DFT results

NaLiTa2O6 in Amm2
functional: DFT (PBEsol)
remark: doubtful: it includes the strain energy of another functional's geometry
energy of formation: -2.7 eV per atom

ScTaO4 (scandium tantalate) in P-4m2
functional: r2SCAN meta-GGA
remark: doubtful: it includes the strain energy of another functional's geometry
energy of formation: -3.4 eV per atom

NbSbCl in P3m1
functional: PBE+D3(BJ)
energy of formation: -0.5 eV per atom

GeH2 (germylene) in P2_12_12_1
functional: r2SCAN+rVV10
energy of formation: 0.4 eV per atom

Nb5Ni4P4 in I4/m
functional: DFT (PBE)
energy of formation: -0.9 eV per atom

ZnSnCSe in I2_12_12_1
functional: r2SCAN+D3(BJ)
remark: doubtful: it includes the strain energy of another functional's geometry
energy of formation: 0.2 eV per atom

δ-tungsten mononitride
functional: revPBE
energy of formation: 0.1 eV per atom
lab value: formation enthalpy = -24.5 kJ/mol (δ, WC-type, 298 K)

cadmium mercury telluride (Cd5HgTe6) in P-3m1
functional: DFT (PBEsol)
energy of formation: -0.2 eV per atom